DFT results

Cu2SnTe3 (010) on top of HoHg (110), fit 2
functional: r²SCAN+rVV10
interface separation energy: 1.43 J/m^2
shortest interfacial contact distance: 2.64 Å
Φ(Cu2SnTe3) − Φ(HoHg): 0.901 eV